Computed values

Formula  System  Method  Remark  Result
adsorbed H atom on suspended monolayer GeS with the puckered, black-phosphorus-like structure  -  r2SCAN+rVV10  such values missed their lab check  trap level Et − Ev (-1/+1) 1.13 eV; trap depth Ec − Et (-1/+1) 0.85 eV; defect level ε(+1/-1) with respect to the vacuum level -4.21 eV
SiH4/a-SiO2 (2.1 OSiMe3 nm⁻², 2.1 OH nm⁻²)  coverage 0.69 per nm², intact  HSE06-D3//r2SCAN+rVV10  not checked against measurements; distant slab atoms move, so it may depend on the cell's size; one small patch, and a learned potential made the glass; the surface is metastable, as it has a lower form  adsorption energy (negative if bound) -0.39 eV
oxygen monovacancy in the near-interface region of HfO2/SiO2 on (001) Si0.75Ge0.25 under Si-matched in-plane strain  1.2 Å into the amorphous SiO2 from interface 1, the upper (001) face of Si0.75Ge0.25 against SiO2, total charge 0, reaction: Si-Si + H2 → Si-H + H-Si  r2SCAN + harmonic transition-state theory  one path at one site in one model; only H's modes are counted; no tunnelling; not checked against measurements  hydrogen/deuterium rate ratio of the forward reaction at 125 °C 2.5; hydrogen/deuterium rate ratio of the forward reaction at 400 °C 2.1; kinetic isotope effect on the reverse rate constant, kH/kD, at 125 °C 2.9; kinetic isotope effect on the reverse rate constant, kH/kD, at 400 °C 2.0
the reaction Ta(NH2)F3* → TaF3* + NH2* on N-terminated ε-TaN(10-11)  -  harmonic transition-state theory on RPBE//rev-vdW-DF2  -  log10 of the forward rate constant in s⁻¹ at 200 °C 5.2; log10 of the forward rate constant in s⁻¹ at 300 °C 6.6; log10 of the forward rate constant in s⁻¹ at 400 °C 7.6; log₁₀(k_−1/s⁻¹), reverse step, per site with θ = 1 for each reacting adsorbate, T = 300 °C 4.6
bare (001) surface of C54-TiSi2  surface Ti atom (bonded to 8 Si, and to N of the adsorbate; level with the adsorbate-free surface's top heavy atom; one of 2 alike) beside intact adsorbed benzotriazole, coverage 0.64 per nm²  r2SCAN+rVV10  the thin slab distorts; the surface is metastable, as it has a lower form  min. Ti-Si bond distance 2.58 Å; largest bonded Ti–Si distance 2.89 Å; Ti–N bond length to the adsorbate 2.28 Å
β-Si3N4  Na-on-Si substitution, charge -3, no free-carrier scattering, 1e20 defects/cm³, averaged over directions  PBEsol (partly with r2SCAN force constants) + T-matrix and Boltzmann transport  the same calculation in r2SCAN missed its lab check on dopants that give free carriers; the defect's scattering is probably a little low; this method makes the pure crystal's conductivity far too high  extra thermal resistivity at T = 300 K 13 m K/kW
Ge  Si substitutional adjacent to H at an interstitial site, at the measured lattice, charge +1, C3v symmetry, atom: the defect's H, with 1 Si and 1 Ge as neighbours  r²SCAN  -  angle at the hydrogen atom between its bonds to Si and Ge 179 deg
Al2O3  recoiling O atom, corundum structure, bonded to 4 Al, 190-atom cell at 0 K, kicked along [-0.77 -0.23 1 0.05], 53° from pointing at a bonded neighbour, on a line that passes 0.6 Å from the O atom 2.5 Å ahead, one trajectory after a recoil of 24.8 eV  HSE06 on r2SCAN geometries  not checked against measurements  trajectory's peak potential energy above that of the defect-free crystal 19.94 eV